At the TASK on r2SCAN geometries level, SnO2:H (P42/mnm, 1.04% of O sites, [H] = 5.7×10²⁰ cm⁻³) (periodically doped with neutral impurities, r2SCAN cell parameters from before doping, excluding SOC) (remark: the same calculation in HSE06 missed its lab check) shows a height of the Fermi level above the valence band top of 3.486 eV, a doping-induced increase in optical bandgap of 0.962 eV, an electron Drude effective mass of 0.406 m₀ and an ω_p (unscreened) of 1.40 eV.